[r²SCAN] YMg₄Ir [Pmma]: maximum ρλ over the transport axes = 34.1 ×10⁻¹⁶ Ω m²
[r²SCAN] Sc₂Ti₃Ga₄ [P2₁/c]: maximum ρλ over the transport axes = 37.7 ×10⁻¹⁶ Ω m², degree of spin polarization of the current = 29 %
[r²SCAN] Zr₃PdCu₂Al₃ [P6̄2m]: maximum ρλ over the transport axes = 38.0 ×10⁻¹⁶ Ω m²
[r²SCAN] NiRh₂Ir₉ [P4/mmm]: maximum ρλ over the transport axes = 7.17 ×10⁻¹⁶ Ω m², degree of spin polarization of the current = -18 %